When a neutral As monovacancy in CsAsH (space group C2/m) (calculated in a cell of 54 atoms) is calculated with HSE06, the calculated largest E_g near the Fermi energy is 1.410 eV and the calculated ε(lowest unoccupied) − ε(highest occupied) is 0.000 eV.
When the (001) surface of Y2Al3Si2 (space group C2/m) (19.3 Å film) is calculated with r2SCAN, the specific surface energy is 1.3 J/m^2.
We ran PET-OMat-S (machine-learned potential) on an Al-for-Ge substitution (5-fold site) in LaCuNiGe2 (space group Cmme) (1/12 substitution) and found that its substitution energy is 0.7 eV.
When a neutral Zn-on-Cd antisite defect (site 2 of 2) in ordered Mg0.25Cd0.5Zn0.25S (space group I-4) (32-atom cell, μ_i = μ_i(pure element)) is calculated with LDA (remark: doubtful: it includes the strain energy of another functional's geometry), the E_form is 0.0 eV.
When Ta2Mo2WCrN6 (space group Cm) is calculated with PET-OMat-S (machine-learned potential), the heat of formation is -0.6 eV atom⁻¹.
We ran mBEEF on La2Ag2O5 (space group C2/m) (remark: doubtful: it includes the strain energy of another functional's geometry) and found that its heat of formation is -2.2 eV atom⁻¹.
When a neutral H monovacancy (site 1 of 3) in LiYB4H16 (space group P-42m) (calculated in a cell of 44 atoms) is calculated with HSE06+D3(BJ), the calculated largest E_g near the Fermi energy is 3.076 eV, the calculated ε(lowest unoccupied) − ε(highest occupied) is 2.521 eV, the total spin moment per cell is 1 μ_B and the largest on-site spin moment is 0.307 μ_B.
When ordered Cd0.8Zn0.2S0.8Te0.2 (space group Imm2) is calculated with PET-OMat-S (machine-learned potential), the G_H is 16.70 GPa, the VRH Young's modulus is 45.17 GPa, the Hill-averaged Poisson ratio is 0.352, the v_L (polycrystal) is 3.903 km s⁻¹, the v_t (polycrystal) is 1.865 km s⁻¹ and the elastic Debye temperature θ_D is 209.1 K.
When the (110) surface of MnFe2CoNi2 (space group P4mm) (3.5 Å film) is calculated with PBEsol, the work function is 4.7 eV.
When the (110) surface of PtNiCu3 (space group Imm2) (8.4 Å film) is calculated with LDA (remark: doubtful: it includes the strain energy of another functional's geometry), the specific surface energy is 1.9 J/m^2.
When a neutral Ni monovacancy in layered perovskite Rb2NiF4 (calculated in a cell of 28 atoms) is calculated with N12, the total spin moment per cell is 0.002 μ_B and the largest on-site spin moment is 1.188 μ_B.
We ran HSE06 on Ag substituting for Ni in Ni2As (space group Fm-3m) (1 in 16) (remark: doubtful: it includes the strain energy of another functional's geometry) and found that its substitution energy is 1.4 eV.
When the (10-10) surface of Sc3RuRh2Ga3 (space group P-62m) (12.6 Å film) is calculated with HSE06, the work function is 3.9 eV.
When La2RhGa (space group P21/m) is calculated with PBEsol, the cell volume per atom is 25 Å^3/atom.
When a (110)-oriented surface of TiRuIrAl (space group F-43m) (8.5 Å thin film) is calculated with HSE06, the calculated bandgap is 0.0 eV.
When Ti2MnCo6As6 (space group R-3) is calculated with SevenNet-l3i5 (machine-learned potential), the heat of formation is -0.4 eV atom⁻¹.
We ran PET-OMAD-S (machine-learned potential) on a (111)-oriented surface of RhIn2 (space group Fm-3m) (7.2 Å thin film) and found that its specific surface energy is 0.9 J/m^2.
We ran PBEsol on a Ba-for-Sr substitution (site 1 of 2) in Sr8Sb5Te (space group I-4) (1/16 substitution) and found that its DOS near E_F (about ±0.4 eV) is 0.552 states/eV per atom.
We ran optB88-vdW on D024 TiPt3 (space group P63/mmc) and found that its DOS near E_F (about ±0.4 eV) is 0.612 states/eV per atom.
We ran PBEsol on a neutral O vacancy (site 4 of 5) in alpha-FeMoO4 (space group C2/m) (24-atom cell, from the pure elements) and found that its E_form is 4.2 eV.
When a (11-20)-oriented surface of Sc6BiO12 (space group R-3) (9.4 Å thin film) is calculated with r2SCAN+D3(BJ)-ATM, the DOS near E_F (about ±0.2 eV) is 0.604 states/eV per atom.
We ran HSE06 on a (110)-oriented surface of YZrCo2 (space group P4/mmm) (4.5 Å thin film) (remark: doubtful) and found that its work function is 3.7 eV.
When a (001)-oriented surface of BaAsF (space group Cmcm) (10.7 Å thin film) is calculated with MS-PBEl (remark: doubtful), the work function is 2.6 eV.
When a Sb-for-Te substitution in BaH2TeO2F4 (space group Pmn2_1) (1/4 substitution) is calculated with PBEsol, the substitution energy is 0.0 eV.